| compound | symmetry | theory | remark | shortest interatomic distance involving Fe [Å] |
|---|---|---|---|---|
| Hf3Fe | Pnma | r²SCAN | doubtful | 2.453 |